Formula, Symmetry, System, Theory, Remark, Result
Ca6ZnAl(100) slab, I4/mmm, 5.3 Å film, hybrid DFT (HSE06), -, calculated Eg 0.00 eV
Cs2PbCl2At2, I4/mmm, "neutral Cl vacancy defect, 35-atom cell", DFT-PBEsol, -, M_tot per cell 1 μ_B; maximum site-projected spin moment 0.127 μ_B
TaNb2Mo3, Cmmm, -, DFT (r2SCAN), -, lattice constant a 3.221 angstrom; b-axis length 4.617 angstrom; lattice constant c 13.45 angstrom
HgZn2Se3, Cc, "Cd on the Hg site, 1 in 6", DFT (r2SCAN), -, lattice constant a 7.128 angstrom; b-axis length 12.40 angstrom; lattice constant c 7.107 angstrom; average bond length at the dopant site (4 nearest neighbors) 2.644 angstrom; per-atom volume change ΔV/V0 -0.094 %
CaPtGa2, -, "(010)-oriented film, about 10 Å thick, with Ba for the outermost Ca", hybrid DFT (HSE06), doubtful, density of states within about 0.2 eV of the Fermi energy 0.363 states/eV per atom
AuAg3In8(111) slab, Pm-3m, 3.8 Å film, DFT-PBEsol, -, surface energy σ 0.60 J m⁻²
ZrPt4Pd, Cmcm, -, DFT-PBEsol, -, density of states within about 0.4 eV of the Fermi energy 0.636 states/eV per atom; Hill-averaged shear modulus GH 95.68 GPa; aggregate Young's modulus Y (VRH) 254.0 GPa; polycrystalline Poisson's ratio ν (Hill average) 0.327; polycrystalline longitudinal sound velocity 4.632 km/s; polycrystalline transverse sound velocity 2.348 km/s
ZnAl4As4Se, R3m, -, DFT-PBEsol, -, E_form -0.48 eV/atom
MgZn5GeO8, Immm, -, rigid-ion Morse (force field), -, Hill-averaged shear modulus GH 92.70 GPa; aggregate Young's modulus Y (VRH) 233.0 GPa; highest Γ-point phonon frequency of the simulation cell 824.6 cm-1; mixing energy relative to Mg6GeO8 and Zn6GeO8 in the Fm-3m structure 0.726 meV per atom; polycrystalline Poisson's ratio ν (Hill average) 0.257; polycrystalline longitudinal sound velocity 6.734 km/s
Hf2Zr5C3N4, Cm, "neutral Zr vacancy defect (site 3 of 5), 42-atom cell", N12, -, density of states within about 0.4 eV of the Fermi energy 0.222 states/eV per atom
CsTlTeSe2(010) slab, C2/m, 10.7 Å film, r2SCAN+rVV10, -, conduction band minimum below the vacuum level 2.95 eV
Ca3Mn2CoRu3P6, F222, -, PET-OMat-S (machine-learned potential), -, polycrystalline transverse sound velocity 3.562 km/s; Debye temperature ΘD from the average sound velocity 467.3 K